According to r²SCAN-D4//rev-vdW-DF2, solid Ge3NH9 (SMILES [GeH3][N]([GeH3])[GeH3]) (molecular crystal, sp. gr. P-1, Z(primitive) = 2, assumed isotypic with the Si analogue) (remark: the same calculation in rev-vdW-DF2 missed its lab check on differences between like compounds) has an energy of sublimation in the static-lattice approximation of 52.2 kJ/mol, a ΔH<sub>subl</sub> at T = 298 K of 46.8 kJ/mol and a D4 dispersion correction to the static sublimation energy of 32.6 kJ/mol.

At the r²SCAN-D4//rev-vdW-DF2 level, solid B3N3H3Br3 (SMILES BrB1NB(Br)NB(Br)N1) (molecular solid, space group: Pnma, formula units per primitive cell: 4) (remark: the same calculation in rev-vdW-DF2 missed its lab check on differences between like compounds) shows an energy of sublimation in the static-lattice approximation of 84.2 kJ/mol, a ΔH<sub>subl</sub> at T = 298 K of 80.5 kJ/mol and a D4 dispersion correction to the static sublimation energy of 45.0 kJ/mol.

At the PBE0-D4//rev-vdW-DF2 level, the sublimation 1/4 Mo4F20(s) → MoF5(g) (molecular crystal, space group C2/m, 1 formula unit per primitive cell) (remark: the same calculation in rev-vdW-DF2 missed its lab check on differences between like compounds) shows an energy of sublimation in the static-lattice approximation of 105.8 kJ/mol and a ΔH<sub>subl</sub> at T = 298 K of 100.7 kJ/mol.

According to r²SCAN+rVV10//rev-vdW-DF2, the sublimation 1/2 Zn2(C7H16NO)2(Et)2(s) → ZnC9H21NO(g) (C7H16NO has SMILES CN(C)CCC(C)(C)[O-]) (molecular crystal, space group P21/c, 2 formula units per primitive cell) (remark: the same calculation in rev-vdW-DF2 missed its lab check on differences between like compounds) has an energy of sublimation in the static-lattice approximation of 162.3 kJ/mol and a ΔH<sub>subl</sub> at T = 298 K of 158.4 kJ/mol.

According to r²SCAN-D4//rev-vdW-DF2, solid Co(tBu-amd)2 (molecular crystal, space group Aea2, 2 formula units per primitive cell) (remark: the same calculation in rev-vdW-DF2 missed its lab check on differences between like compounds) has an energy of sublimation in the static-lattice approximation of 114.0 kJ/mol, a ΔH<sub>subl</sub> at T = 298 K of 108.2 kJ/mol and a D4 dispersion correction to the static sublimation energy of 84.6 kJ/mol.

At the rev-vdW-DF2 level, solid Al2(C12H22N2Si2)(Me)4 (C12H22N2Si2 has SMILES C[Si](C)(C)[N-]c1ccccc1[N-][Si](C)(C)C) (P2/c molecular crystal with 2 formula units in the primitive unit cell) (remark: this method missed its lab check on differences between like compounds; this functional's sublimation energies depend on the pseudopotentials) shows an energy of sublimation in the static-lattice approximation of 120.1 kJ/mol, a ΔH<sub>sub</sub>(298 K) estimated as ΔE<sub>static</sub> − 2RT of 115.1 kJ/mol, a cohesive energy of the crystal relative to unrelaxed molecules of 125.9 kJ/mol and a single-molecule energy change on optimisation in vacuo from the solid-state geometry of -5.8 kJ/mol.

At the r²SCAN+rVV10//rev-vdW-DF2 level, solid Zr(C8H9)(C7H7) (C8H9 has SMILES C=CCc1ccc[cH-]1, C7H7 has SMILES C1=CC=C[CH-]C=C1) (disordered molecular crystal modeled as ordered, space group P21/c, 4 formula units in the primitive cell) (remark: the same calculation in rev-vdW-DF2 missed its lab check on differences between like compounds) shows an energy of sublimation in the static-lattice approximation of 117.9 kJ/mol and a ΔH<sub>sub</sub>(298 K) estimated as ΔE<sub>static</sub> − 2RT of 112.9 kJ/mol.

According to PBE0-D4//rev-vdW-DF2, solid C9H27PSi3 (SMILES C[Si](C)(C)P([Si](C)(C)C)[Si](C)(C)C) (P21/c molecular crystal with 4 formula units in the primitive unit cell) (remark: the same calculation in rev-vdW-DF2 missed its lab check on differences between like compounds) has an energy of sublimation in the static-lattice approximation of 83.3 kJ/mol, a ΔH<sub>subl</sub> at T = 298 K of 79.8 kJ/mol and a D4 dispersion correction to the static sublimation energy of 96.6 kJ/mol.

According to rev-vdW-DF2, solid Ta(tBu-amd)2(NtBu)Br (disordered molecular crystal modeled as ordered, space group P21/c, 4 formula units in the primitive cell) (remark: this method missed its lab check on differences between like compounds; this functional's sublimation energies depend on the pseudopotentials) has an energy of sublimation in the static-lattice approximation of 149.6 kJ/mol, a ΔH<sub>sub</sub>(298 K) estimated as ΔE<sub>static</sub> − 2RT of 144.6 kJ/mol, a cohesive energy of the crystal relative to unrelaxed molecules of 154.1 kJ/mol and a single-molecule energy change on optimisation in vacuo from the solid-state geometry of -4.6 kJ/mol.

At the PBE0-D4//rev-vdW-DF2 level, solid Rh(hfac)(C2H4)2 (molecular solid, space group: Pnma, formula units per primitive cell: 4) (remark: the same calculation in rev-vdW-DF2 missed its lab check on differences between like compounds) shows an energy of sublimation in the static-lattice approximation of 82.5 kJ/mol, a ΔH<sub>subl</sub> at T = 298 K of 77.0 kJ/mol and a D4 dispersion correction to the static sublimation energy of 97.4 kJ/mol.

According to rev-vdW-DF2, solid Ta(C2H6NO)2(NMe2)3 (C2H6NO has SMILES CN(C)[O-]) (molecular crystal, space group P21/c, 4 formula units per primitive cell) (remark: this method missed its lab check on differences between like compounds; this functional's sublimation energies depend on the pseudopotentials) has an energy of sublimation in the static-lattice approximation of 106.0 kJ/mol, a ΔH<sub>sub</sub>(298 K) estimated as ΔE<sub>static</sub> − 2RT of 101.1 kJ/mol, a cohesive energy of the crystal relative to unrelaxed molecules of 109.6 kJ/mol and a single-molecule energy change on optimisation in vacuo from the solid-state geometry of -3.5 kJ/mol.

According to r²SCAN+rVV10//rev-vdW-DF2, solid Cu(S2CNMe2)2 (molecular crystal, space group C2/c, 4 formula units per primitive cell) (remark: the same calculation in rev-vdW-DF2 missed its lab check on differences between like compounds) has an energy of sublimation in the static-lattice approximation of 159.5 kJ/mol and a ΔH<sub>subl</sub> at T = 298 K of 154.6 kJ/mol.